Crystal & Space group & Case & Method & Result \\
\hline
rhombohedral Ba$_4$HfO$_6$ & R-3c & - & a learned potential, harmonic, on a structure that the potential relaxed and DFT didn't & lowest optical phonon at Γ (negative if imaginary) by a learned potential 49 cm⁻¹; highest phonon at Γ without the LO shift by a learned potential 591 cm⁻¹; lowest phonon among the waves that double the cell (negative if imaginary) by a learned potential 42 cm⁻¹; most imaginary phonon (negative, or 0 if there is none) by a learned potential 0 cm⁻¹; top of the phonon spectrum by a learned potential 596 cm⁻¹; mean phonon frequency by a learned potential 236 cm⁻¹ \\
rhombohedral SnNb(PO$_4$)$_3$ & R3c & - & a learned potential, harmonic, on a structure that the potential relaxed and DFT didn't & lowest optical phonon at Γ (negative if imaginary) by a learned potential -52 cm⁻¹; highest phonon at Γ without the LO shift by a learned potential 1324 cm⁻¹; lowest phonon among the waves that double the cell (negative if imaginary) by a learned potential -29 cm⁻¹; most imaginary phonon (negative, or 0 if there is none) by a learned potential -52 cm⁻¹; top of the phonon spectrum by a learned potential 1324 cm⁻¹ \\
rhombohedral Y$_7$ZnIn$_8$Te$_{16}$ & R-3m & element: Zn & a learned potential, harmonic, on a structure that the potential relaxed and DFT didn't & lowest optical phonon at Γ (negative if imaginary) by a learned potential 11 cm⁻¹; highest phonon at Γ without the LO shift by a learned potential 189 cm⁻¹; lowest phonon among the waves that double the cell (negative if imaginary) by a learned potential 17 cm⁻¹; most imaginary phonon (negative, or 0 if there is none) by a learned potential 0 cm⁻¹; top of the phonon spectrum by a learned potential 191 cm⁻¹; mean phonon frequency by a learned potential 90 cm⁻¹ \\
Mg7Ta16SbO48 & Fmmm & element: Sb & a learned potential, harmonic, on a structure that the potential relaxed and DFT didn't & lowest optical phonon at Γ (negative if imaginary) by a learned potential -120 cm⁻¹; highest phonon at Γ without the LO shift by a learned potential 853 cm⁻¹; lowest phonon among the waves that double the cell (negative if imaginary) by a learned potential -548 cm⁻¹; most imaginary phonon (negative, or 0 if there is none) by a learned potential -548 cm⁻¹; top of the phonon spectrum by a learned potential 853 cm⁻¹ \\